crystal  space group  method  log moment slope with log volume  hydrostatic bulk modulus [GPa]
Sr3Cu2O6  I4/mmm  r²SCAN  0.77  117
tetragonal Ru₂CoV  P4/mmm  r²SCAN  3.40  261